According to MS2, InAlO3 in Pm-3m has a mean density of states in a window of roughly ±0.2 eV centred on EF of 0.202 states/eV per atom.
At the DFT-PBEsol level, Cu2AuIn2 in P3m1 (+1% biaxial strain in the (10-10) plane) shows a mean density of states in a window of roughly ±0.2 eV centred on EF of 0.254 states/eV per atom, a total energy per atom referenced to zero strain of 1.576 meV atom⁻¹ and an average of the two in-plane principal stresses (tension taken as positive) of 1.472 GPa.
At the SCAN level, fluorite-type Al2Cu ((001) in-plane biaxial strain of -3%) shows a mean density of states in a window of roughly ±0.2 eV centred on EF of 0.265 states/eV per atom and a mean Fermi speed of 11.55 10⁵ m/s.
According to vdW-DF-C09, AgCuIn4 in I422 (+2% uniaxial strain along [001]) has a mean density of states in a window of roughly ±0.2 eV centred on EF of 0.396 states/eV per atom and a uniaxial stress (tension positive) of 0.619 GPa.
At the rSCAN level, MnAu2 in I4/mmm (+2.4% biaxial strain in the (001) plane, other dimensions held) shows a mean density of states in a window of roughly ±0.2 eV centred on EF of 0.356 states/eV per atom, a mean Fermi speed of 8.225 10⁵ m/s, a spin polarisation in the vicinity of the Fermi level of -22.35 %, a maximum spin magnetic moment on a single atom of 4.171 μ_B, a total energy per atom referenced to zero strain of 13.54 meV atom⁻¹ and an average of the two in-plane principal stresses (tension taken as positive) of 5.406 GPa. When unstrained MnAu2 (CaC2 type, I4/mmm) is measured, the ordered moment is 3 μB (for Mn).
At the AM05 level, BaAg2O2 in P-3m1 (remark: doubtful) shows a mean density of states in a window of roughly ±0.2 eV centred on EF of 0.051 states/eV per atom.
According to LAK, WAsBr in P-6m2 has a mean density of states in a window of roughly ±0.2 eV centred on EF of 0.657 states/eV per atom.
According to DFT (LDA), NiAs-type CrSb (at 2.5 GPa) has a mean density of states in a window of roughly ±0.2 eV centred on EF of 0.698 states/eV per atom, a spin polarisation in the vicinity of the Fermi level of 22.98 % and a maximum spin magnetic moment on a single atom of 2.204 μ_B. Measurements on CrSb (NiAs type, P63/mmc) at ambient pressure find an ordered moment of 2.8 μB (for Cr, neutron diffraction).
At the SCAN level, Li4AuInSn2 in R-3m shows a mean density of states in a window of roughly ±0.2 eV centred on EF of 0.293 states/eV per atom.
At the DFT-PBE level, LiZn in R-3m shows a mean density of states in a window of roughly ±0.2 eV centred on EF of 0.315 states/eV per atom, a mean Fermi speed of 10.18 10⁵ m/s and a relative energy vs. the Fd-3m polymorph of 116.5 meV atom⁻¹.
According to DFT (LDA), Ti2MoN3 in P-3m1 has a mean density of states in a window of roughly ±0.2 eV centred on EF of 0.509 states/eV per atom.
At the RPBE level, Co3PdB2 in Fmm2 (under uniaxial strain of +3% in the [001] direction, other dimensions fixed) shows a mean density of states in a window of roughly ±0.2 eV centred on EF of 1.188 states/eV per atom, a spin polarisation in the vicinity of the Fermi level of -61.29 % and a maximum spin magnetic moment on a single atom of 1.181 μ_B.
At the DFT (LDA) level, a sheet of PdTaVS6 shows a mean density of states in a window of roughly ±0.2 eV centred on EF of 0.677 states/eV per atom, a spin polarisation in the vicinity of the Fermi level of 39.87 % and a maximum spin magnetic moment on a single atom of 1.047 μ_B.
According to DFT (LDA), HfSi in P63/mmc (remark: doubtful: the k-mesh, or the interpolation on it, may be too coarse) has a mean density of states in a window of roughly ±0.2 eV centred on EF of 0.351 states/eV per atom and a mean Fermi speed of 4.346 10⁵ m/s.
At the optB88-vdW level, AgCu2Sn in Amm2 shows a mean density of states in a window of roughly ±0.2 eV centred on EF of 0.275 states/eV per atom.
According to revPBE, MgCdTe2 in P4/mmm (-1.5% uniaxial strain along [001], other dimensions held) has a mean density of states in a window of roughly ±0.2 eV centred on EF of 0.216 states/eV per atom and a mean Fermi speed of 4.483 10⁵ m/s.
According to DFT (r2SCAN), ordered RuGe0.5Si0.5 in Pmn21 (lattice fixed to that of Ni2GeSi) has a mean density of states in a window of roughly ±0.2 eV centred on EF of 0.718 states/eV per atom.
According to DFT (LDA), AgIn in Fd-3m has a mean density of states in a window of roughly ±0.2 eV centred on EF of 0.390 states/eV per atom and a mean Fermi speed of 10.70 10⁵ m/s.
At the optB88-vdW level, PdSe2 in P63/mmc shows a mean density of states in a window of roughly ±0.2 eV centred on EF of 0.562 states/eV per atom.
At the SCAN level, ordered Cs0.5Rb0.5 in P4/mmm ((001) in-plane biaxial strain of -3.6%) (remark: doubtful: it relaxed to a cell whose proportions differ from the given one's by over 8%) shows a mean density of states in a window of roughly ±0.2 eV centred on EF of 0.971 states/eV per atom, a mean Fermi speed of 5.171 10⁵ m/s, a total energy per atom referenced to zero strain of 2.142 meV atom⁻¹ and an average of the two in-plane principal stresses (tension taken as positive) of -0.028 GPa.
According to DFT-PBE, Ag3Cu3Sn2 in Pmm2 (shear strain of +3% between the [010] and [001] directions) has a mean density of states in a window of roughly ±0.2 eV centred on EF of 0.285 states/eV per atom, a total energy per atom referenced to zero strain of 1.279 meV atom⁻¹ and a tangential stress of 0.801 GPa.
At the DFT (r2SCAN) level, AuTe2I in Pmma (+1.5% biaxial strain in the (010) plane) (remark: doubtful) shows a mean density of states in a window of roughly ±0.2 eV centred on EF of 0.101 states/eV per atom.
At the rSCAN level, TiNbN2 in P4/mmm (shear strain of +4.5% between the [110] and [001] directions) shows a mean density of states in a window of roughly ±0.2 eV centred on EF of 0.452 states/eV per atom and a mean Fermi speed of 7.769 10⁵ m/s.
According to DFT-PBE, face-centered cubic Ru has a mean density of states in a window of roughly ±0.2 eV centred on EF of 1.112 states/eV per atom, a mean Fermi speed of 6.656 10⁵ m/s, an isotropic shear modulus μ (Hill approximation) of 187.2 GPa, a VRH Young's modulus of 467.3 GPa, an elastic stiffness coefficient c11 of 474.3 GPa and an elastic stiffness coefficient c12 of 226.2 GPa. Experimentally, Ru (P63/mmc) has a shear modulus of 172.6 GPa and a Young's modulus of 414 GPa (annealed).
According to WC, TiLi3 in Pm-3m has a mean density of states in a window of roughly ±0.2 eV centred on EF of 1.722 states/eV per atom and a mean Fermi speed of 1.245 10⁵ m/s.
At the DFT (LDA) level, CuZnO2 in R3m shows a mean density of states in a window of roughly ±0.2 eV centred on EF of 0.676 states/eV per atom.
According to DFT (r2SCAN), Hf2NbTi2C5 in R3m ((0001) in-plane biaxial strain of +0.75%) has a mean density of states in a window of roughly ±0.2 eV centred on EF of 0.216 states/eV per atom, a total energy per atom referenced to zero strain of 2.258 meV atom⁻¹ and an average of the two in-plane principal stresses (tension taken as positive) of 4.344 GPa.
According to DFT-PBE, MnFePt2Ni4 in C2/m (+2.25% [001] uniaxial strain) has a mean density of states in a window of roughly ±0.2 eV centred on EF of 0.709 states/eV per atom, a spin polarisation in the vicinity of the Fermi level of -42.41 %, a maximum spin magnetic moment on a single atom of 3.425 μ_B, a total energy per atom referenced to zero strain of 4.582 meV atom⁻¹ and a uniaxial stress (tension positive) of 5.198 GPa.
At the rev-vdW-DF2 level, WVS2Se2 in P3m1 (lattice fixed to that of WMoS2Se2) shows a mean density of states in a window of roughly ±0.2 eV centred on EF of 0.322 states/eV per atom, a spin polarisation in the vicinity of the Fermi level of -30.29 % and a maximum spin magnetic moment on a single atom of 0.715 μ_B.
According to DFT (LDA), AlBNAs in R3m (at 2 GPa) has a mean density of states in a window of roughly ±0.2 eV centred on EF of 0.147 states/eV per atom.
According to DFT-PBE, MnCoNi6 in P4/mmm (shear strain of +3% between the [100] and [001] directions) has a mean density of states in a window of roughly ±0.2 eV centred on EF of 1.169 states/eV per atom, a spin polarisation in the vicinity of the Fermi level of -64.35 %, a maximum spin magnetic moment on a single atom of 3.388 μ_B, a total energy per atom referenced to zero strain of 4.092 meV atom⁻¹ and a tangential stress of 3.887 GPa.
At the DFT (r2SCAN) level, Mn2AlAs3 in P-6m2 (at 6 GPa) (remark: doubtful: the run may have ended in a false, metastable or unconverged electronic or spin state) shows a mean density of states in a window of roughly ±0.2 eV centred on EF of 0.376 states/eV per atom, a spin polarisation in the vicinity of the Fermi level of 22.64 % and a maximum spin magnetic moment on a single atom of 3.292 μ_B.